Task: estimate the DFT (r2SCAN) result for CdZnSSe in P3m1 (-0.75% biaxial strain in the (0001) plane).
Answer: strain normal to the (0001) plane 0.535 %